Calculations on La<sub>2</sub>ThSe<sub>5</sub> (Pnma, #62) with r2SCAN+rVV10 yield a number of electrons in occupied 4p states per Se atom of 4.6 and a normalized first moment of the occupied Se 4p projected density of states about the VBM of -2.14 eV.